Calculated properties

| compound | symmetry | functional | result |
|---|---|---|---|
| Sr₂Al₂SiO₇ | P2₁ | r2SCAN | D_calc 3.79 g cm⁻³; signed distance to the hull of all other phases (positive above) -22 meV per atom; cohesive energy per atom 6.27 eV/atom |
| SbPS4 | P-1 | r²SCAN+rVV10 | net magnetization 0.00 μ_B/atom |